* Na2NiTiO4 (P2/c, no. 13): r²SCAN+U lowest optical vibration at Γ 147 cm⁻¹
* MgZnNi3O8 (R-3m, no. 166), temperature: 300: r²SCAN+U lattice thermal conductivity along c at 300 K by the Boltzmann equation in r2SCAN+U 7.42 W/(m K), rise in the lattice thermal conductivity in r2SCAN+U at 300 K with one isotope of each element 2.8 %
* Ag2MgGeSe4 (I-42m, no. 121), temperature: 900, bands: hse06, carriers: holes, doping: 19: strained cells' levels (r²SCAN, without spin-orbit coupling) holes' deformation potential 1.8 eV
* Mg7Ge2Bi2 (P-4m2, no. 115): hybrid DFT (HSE06) calculated least direct gap 0.82 eV, density 4.29 g/cm³